Simulation summary

crystal  symmetry  system  method  remark  result
SnGe6Si  P3m1  -  GGA-PBEsol  -  lowest q = 0 optical phonon frequency ν_opt (minus sign if imaginary) 41.57 1/cm; mean κ_lat (T = 300 K) 23.37 W/(m K); κph(300 K) perpendicular to the c axis 26.91 W/(m K); κL along the c axis at 300 K 16.29 W/(m K); mean phonon thermal conductivity κph at 300 K, excluding phonon-isotope scattering 25.81 W/(m K)
Ti3AuAl2  P4/mmm, no. 123  -  MACE-MPA-0 (machine-learned potential)  -  C44 100.5 GPa; νH 0.297; longitudinal wave velocity of the polycrystalline aggregate 5.723 km s⁻¹; transverse sound velocity vt of the polycrystalline aggregate 3.076 km s⁻¹; ΘD (elastic) 401.8 K
Sn4S2TeSe  Pm, no. 6  -  LDA  -  harmonic mean of the directional hole effective masses 0.195 m0; modulus of rigidity (Hill average) 22.75 GPa; Young's modulus (Voigt–Reuss–Hill average) 56.58 GPa; maximum zone-centre phonon frequency ω_max of the modelled cell 249.8 1/cm; νH 0.244
In4AsP3  Pm-3m, no. 221  -  HSE  -  DOS within ~0.4 eV of EF 0.366 states/eV per atom; mixing energy relative to InP and InAs in the Fm-3m structure 10.68 meV atom⁻¹
Co5As  Cmmm, no. 65  -  r²SCAN  doubtful: it relaxed to a cell whose proportions differ from the given one's by over 8%  calculated band-gap energy 0.00 eV
BaZnAg3  I4mm  -  HSE  -  bulk modulus K 44 GPa
Mg5STe4  R3m, no. 160  -  GGA-PBEsol  -  formation enthalpy -0.91 eV atom⁻¹
Al2Te2BrI  P1, no. 1  -  HSE06+D3(BJ)  -  calculated band-gap energy 2.60 eV
ZrCoBi  F-43m, no. 216  under uniaxial strain of -1% in the [110] direction  GGA-PBEsol  without LO-TO splitting  top zone-centre optical mode 227 1/cm
Cu2Si  Fm-3m  -  HSE  -  lowest q = 0 optical phonon frequency ν_opt (minus sign if imaginary) 154.8 1/cm
ZnIn3SbTe4  P1, no. 1  -  HSE  -  calculated band-gap energy 1.50 eV
AuPd2In  P4/mmm, no. 123  -  GGA-PBEsol  -  room-temperature resistivity 9.1 uOhm cm